Calculated properties

## Y<sub>3</sub>Ni<sub>6</sub>Ge<sub>2</sub> (Im-3m)
r²SCAN results
number of electrons in occupied 4p states per Ge atom: 3.2
germanium 4p band centre (filled states only, Fermi level at zero): -3.72 eV

## YAlGeO<sub>5</sub> (C2/c)
r²SCAN results
number of electrons in occupied 4d states per Y atom: 1.1
centre of gravity of the occupied Y 4d states with respect to the top of the valence band: -3.17 eV
number of electrons in occupied 3p states per Al atom: 0.7
centre of gravity of the occupied Al 3p states with respect to the top of the valence band: -4.07 eV
number of electrons in occupied 4s states per Ge atom: 0.5
centre of gravity of the occupied Ge 4s states with respect to the top of the valence band: -7.69 eV

## Pd<sub>3</sub>BiTe (P2/m)
r²SCAN results
number of electrons in occupied 4d states per Pd atom: 9.3
palladium 4d band centre (filled states only, Fermi level at zero): -3.05 eV
number of electrons in occupied 6s states per Bi atom: 1.8
bismuth 6s band centre (filled states only, Fermi level at zero): -11.30 eV
number of electrons in occupied 6p states per Bi atom: 3.0
bismuth 6p band centre (filled states only, Fermi level at zero): -3.58 eV

## Sc<sub>12</sub>Mg<sub>3</sub>Zr (P4/mmm)
r²SCAN results
number of electrons in occupied 3d states per Sc atom: 1.9
scandium 3d band centre (filled states only, Fermi level at zero): -0.86 eV
number of electrons in occupied 4d states per Zr atom: 3.4
zirconium 4d band centre (filled states only, Fermi level at zero): -0.98 eV

## Heusler YbNi<sub>2</sub>Sn
r²SCAN results
number of electrons in occupied 5s states per Sn atom: 1.2
tin 5s band centre (filled states only, Fermi level at zero): -8.22 eV
number of electrons in occupied 5p states per Sn atom: 2.9
tin 5p band centre (filled states only, Fermi level at zero): -3.38 eV

## Eu<sub>2</sub>SiN<sub>3</sub> (Cmce)
r²SCAN results
number of electrons in occupied 5d states per Eu atom: 1.2
europium 5d band centre (filled states only, Fermi level at zero): -3.09 eV
number of electrons in occupied 4f states per Eu atom: 6.6
europium 4f band centre (filled states only, Fermi level at zero): -0.50 eV
number of electrons in occupied 3p states per Si atom: 1.1
silicon 3p band centre (filled states only, Fermi level at zero): -5.21 eV

## Y<sub>2</sub>NiRuGa<sub>4</sub> (Amm2)
r²SCAN results
number of electrons in occupied 4s states per Ga atom: 1.1
gallium 4s band centre (filled states only, Fermi level at zero): -6.65 eV
number of electrons in occupied 4p states per Ga atom: 2.2
gallium 4p band centre (filled states only, Fermi level at zero): -2.90 eV

## Pr<sub>2</sub>AuP<sub>2</sub>O (C2/m)
r²SCAN results
number of electrons in occupied 2p states per O atom: 4.8
oxygen 2p band centre (filled states only, Fermi level at zero): -4.48 eV

## La<sub>5</sub>Fe<sub>3</sub>Al<sub>2</sub> (I2<sub>1</sub>3)
r²SCAN results
number of electrons in occupied 3p states per Al atom: 2.2
aluminum 3p band centre (filled states only, Fermi level at zero): -1.90 eV

## Rb<sub>2</sub>BaCdSb<sub>2</sub> (Pmc2<sub>1</sub>)
r²SCAN+rVV10 results
number of electrons in occupied 4p states per Rb atom: 6.0
centre of gravity of the occupied Rb 4p states with respect to the top of the valence band: -12.36 eV
number of electrons in occupied 5p states per Ba atom: 6.0
centre of gravity of the occupied Ba 5p states with respect to the top of the valence band: -13.34 eV
number of electrons in occupied 4d states per Cd atom: 10
centre of gravity of the occupied Cd 4d states with respect to the top of the valence band: -8.66 eV

## ZnCoF<sub>5</sub> (P2<sub>1</sub>/c)
r²SCAN+U results
number of electrons in occupied 3d states per Zn atom: 9.9
centre of gravity of the occupied Zn 3d states with respect to the top of the valence band: -2.93 eV
number of electrons in occupied 3d states per Co atom: 6.6
centre of gravity of the occupied Co 3d states with respect to the top of the valence band: -4.41 eV
number of electrons in occupied 2p states per F atom: 5.7
centre of gravity of the occupied F 2p states with respect to the top of the valence band: -2.43 eV

## Ru<sub>3</sub>Ir<sub>5</sub> (Cmmm)
r²SCAN results
number of electrons in occupied 4d states per Ru atom: 7.2
ruthenium 4d band centre (filled states only, Fermi level at zero): -3.27 eV
number of electrons in occupied 5d states per Ir atom: 7.8
iridium 5d band centre (filled states only, Fermi level at zero): -3.94 eV

## NaAgCdF<sub>4</sub> (Imma)
r²SCAN results
number of electrons in occupied 4d states per Ag atom: 9.9
centre of gravity of the occupied Ag 4d states with respect to the top of the valence band: -0.59 eV
number of electrons in occupied 4d states per Cd atom: 9.9
centre of gravity of the occupied Cd 4d states with respect to the top of the valence band: -6.40 eV
number of electrons in occupied 2p states per F atom: 5.8
centre of gravity of the occupied F 2p states with respect to the top of the valence band: -3.24 eV

## NpIClF (R3m)
r²SCAN+rVV10 results
number of electrons in occupied 6d states per Np atom: 1.2
centre of gravity of the occupied Np 6d states with respect to the top of the valence band: -4.31 eV
number of electrons in occupied 5f states per Np atom: 4.2
centre of gravity of the occupied Np 5f states with respect to the top of the valence band: -0.10 eV
number of electrons in occupied 5p states per I atom: 5.2
centre of gravity of the occupied I 5p states with respect to the top of the valence band: -2.10 eV

## ordered AgTe<sub>0.5</sub>Se<sub>1.5</sub> (Cc)
r²SCAN+rVV10 results
number of electrons in occupied 4d states per Ag atom: 9.8
silver 4d band centre (filled states only, Fermi level at zero): -3.98 eV
number of electrons in occupied 5s states per Te atom: 1.9
tellurium 5s band centre (filled states only, Fermi level at zero): -12.20 eV
number of electrons in occupied 5p states per Te atom: 3.4
number of electrons in occupied 4p states per Se atom: 4.6

## NaAuBr4·2H2O (Pnma)
r²SCAN+rVV10 results
number of electrons in occupied 5d states per Au atom: 9.2
centre of gravity of the occupied Au 5d states with respect to the top of the valence band: -3.80 eV
number of electrons in occupied 2p states per O atom: 5.0
centre of gravity of the occupied O 2p states with respect to the top of the valence band: -4.33 eV
number of electrons in occupied 1s states per H atom: 0.4
centre of gravity of the occupied H 1s states with respect to the top of the valence band: -7.24 eV